Computed values

Within SOGGA, PtAu2Cu3 (space group C2/m) is found to have a density of electronic states g(E) within roughly 0.4 eV on either side of the Fermi level of 0.319 states/eV per atom.

TaFePt14 (space group #123) was studied in DFT-LDA, where its density of electronic states g(E) within roughly 0.4 eV on either side of the Fermi level equals 1.050 states/eV per atom, its spin polarisation near the Fermi level equals -2.10 % and its max. atomic spin moment ms equals 3.205 μB.

MoIr3 (space group #194) was studied in MS-PBEl, where its density of electronic states g(E) within roughly 0.4 eV on either side of the Fermi level equals 0.581 states/eV per atom.

Neutral indium on the scandium site (InSc) in MgSc2InN (space group #123) (30-atom cell) was studied in DFT-LDA, where its density of electronic states g(E) within roughly 0.4 eV on either side of the Fermi level equals 0.292 states/eV per atom.

CaRhP (space group P213) was studied in r²SCAN, where its density of electronic states g(E) within roughly 0.4 eV on either side of the Fermi level equals 0.283 states/eV per atom.

Tungsten replacing molybdenum (WMo) (next to 3 S and 3 Se) in TaMoS3Se (space group #1) (1 in 4) was studied in HSE, where its density of electronic states g(E) within roughly 0.4 eV on either side of the Fermi level equals 0.326 states/eV per atom.

A neutral sulfur vacancy (VS) (site 2 of 5) in ordered Hf0.2Ti0.8S2 (space group #164) (60-atom cell) was studied in rVV10, where its density of electronic states g(E) within roughly 0.4 eV on either side of the Fermi level equals 0.374 states/eV per atom.

Ni3Zn2B (space group C2/m) was studied in MS-B86bl, where its density of electronic states g(E) within roughly 0.4 eV on either side of the Fermi level equals 0.404 states/eV per atom.

Within r²SCAN, tellurium replacing platinum (TePt) in PtCoO2 delafossite (1 in 7) is found to have a density of electronic states g(E) within roughly 0.4 eV on either side of the Fermi level of 0.327 states/eV per atom.

A neutral oxygen vacancy (VO) (next to 1 Ir and 1 W) in IrWO5 (space group #38) (28-atom cell) was studied in HSE, where its density of electronic states g(E) within roughly 0.4 eV on either side of the Fermi level equals 0.192 states/eV per atom.

Within GAM, a neutral nickel vacancy (VNi) (site 2 of 5) in MoNi14Ga (space group #123) (32-atom cell) is found to have a density of electronic states g(E) within roughly 0.4 eV on either side of the Fermi level of 1.240 states/eV per atom, a spin polarisation near the Fermi level of -54.55 %, a total magnetic moment per cell of 10.74 μB and a max. atomic spin moment ms of 0.822 μB.

Nitrogen replacing sulfur (NS) (site 1 of 3) in PdNb2S6 (space group #12) (1 in 18) was studied in HSE06+D3(BJ), where its density of electronic states g(E) within roughly 0.4 eV on either side of the Fermi level equals 0.133 states/eV per atom.

Sulfur replacing carbon (SC) in Mo2PtC (space group #164) (1 in 9) was studied in HSE, where its density of electronic states g(E) within roughly 0.4 eV on either side of the Fermi level equals 0.567 states/eV per atom.

Within HSE, a neutral platinum vacancy (VPt) in HfPtGa6 (space group #166) (32-atom cell) is found to have a density of electronic states g(E) within roughly 0.4 eV on either side of the Fermi level of 0.294 states/eV per atom.

Ir6CoGa5 (space group #71) was studied in GGA-PBEsol, where its density of electronic states g(E) within roughly 0.4 eV on either side of the Fermi level equals 0.512 states/eV per atom, its spin polarisation near the Fermi level equals -40.61 % and its max. atomic spin moment ms equals 1.738 μB.

Within HSE, Hf4CuP (space group #124) is found to have a density of electronic states g(E) within roughly 0.4 eV on either side of the Fermi level of 0.643 states/eV per atom.

Sc4Rh2AuCu (space group R-3m) was studied in r²SCAN+rVV10, where its density of electronic states g(E) within roughly 0.4 eV on either side of the Fermi level equals 0.566 states/eV per atom.

A neutral Ca-on-Pd antisite (5-fold site) in Ca2PtPd3Ga4 (space group P-4m2) (30-atom cell) was studied in HISS, where its density of electronic states g(E) within roughly 0.4 eV on either side of the Fermi level equals 0.332 states/eV per atom.

Tungsten replacing niobium (WNb) in Sc2NbSi2 (space group #127) (1 in 6) was studied in MS-B86bl, where its density of electronic states g(E) within roughly 0.4 eV on either side of the Fermi level equals 0.747 states/eV per atom.

Within LDA+SOC, Ti3TaNb2GeSi2 (space group Amm2) is found to have a density of electronic states g(E) within roughly 0.4 eV on either side of the Fermi level of 0.784 states/eV per atom.

A neutral tin vacancy (VSn) (6-fold site) in Pd2AuSn4 (space group #166) (28-atom cell) was studied in r²SCAN, where its density of electronic states g(E) within roughly 0.4 eV on either side of the Fermi level equals 0.360 states/eV per atom.

Boron replacing oxygen (BO) (site 2 of 3) in Fe3O4 (space group #38) (1 in 24) was studied in GGA-PBEsol (remark: doubtful: it relaxed to a cell whose proportions differ from the given one's by over 8%), where its density of electronic states g(E) within roughly 0.4 eV on either side of the Fermi level equals 0.525 states/eV per atom, its spin polarisation near the Fermi level equals -1.58 %, its total magnetic moment per cell equals 4.717 μB and its max. atomic spin moment ms equals 3.529 μB.

Within r²SCAN+rVV10, neutral cadmium on the zirconium site (CdZr) in ZrCd (space group #129) (36-atom cell) is found to have a density of electronic states g(E) within roughly 0.4 eV on either side of the Fermi level of 0.666 states/eV per atom.

Within r²SCAN, a neutral palladium vacancy (VPd) in PbPdO2 (space group #74) (32-atom cell) is found to have a density of electronic states g(E) within roughly 0.4 eV on either side of the Fermi level of 0.335 states/eV per atom.

Within GGA-PBEsol, a neutral silver vacancy (VAg) in CoAgCu5 (space group #107) (35-atom cell) is found to have a density of electronic states g(E) within roughly 0.4 eV on either side of the Fermi level of 0.576 states/eV per atom, a spin polarisation near the Fermi level of -49.55 %, a total magnetic moment per cell of 8.345 μB and a max. atomic spin moment ms of 1.630 μB.

Within HSE, Nb2Ir2In (space group P4/mbm) is found to have a density of electronic states g(E) within roughly 0.4 eV on either side of the Fermi level of 0.402 states/eV per atom.

Within SCAN+rVV10, Ag9Cu3Sn4 (space group #6) (remark: doubtful) is found to have a density of electronic states g(E) within roughly 0.4 eV on either side of the Fermi level of 0.279 states/eV per atom.

Within GGA-PBEsol, Sn substituting for Pt (site 2 of 2) in FePt3 (space group P4/mmm) (1 in 24) is found to have a density of electronic states g(E) within roughly 0.4 eV on either side of the Fermi level of 0.888 states/eV per atom, a spin polarisation near the Fermi level of 2.96 %, a total magnetic moment per cell of 0.296 μB and a max. atomic spin moment ms of 3.302 μB.

Ba2InGa3Ge4 (space group P-4m2) was studied in TM, where its density of electronic states g(E) within roughly 0.4 eV on either side of the Fermi level equals 0.347 states/eV per atom.

Within r²SCAN+rVV10, manganese replacing molybdenum (MnMo) (8-fold site) in TaMo4 (space group #139) (1 in 20) is found to have a density of electronic states g(E) within roughly 0.4 eV on either side of the Fermi level of 0.516 states/eV per atom, a spin polarisation near the Fermi level of 15.80 %, a total magnetic moment per cell of 2.106 μB and a max. atomic spin moment ms of 3.216 μB.

Within r²SCAN, Y substituting for Sr in SrZnSb2 (space group P4/nmm) (1 in 8) (remark: doubtful) is found to have a density of electronic states g(E) within roughly 0.4 eV on either side of the Fermi level of 0.172 states/eV per atom.

Silicon replacing sulfur (SiS) in 1T-NbS2 (5.56% Si) was studied in r²SCAN+D3(BJ), where its density of electronic states g(E) within roughly 0.4 eV on either side of the Fermi level equals 0.492 states/eV per atom.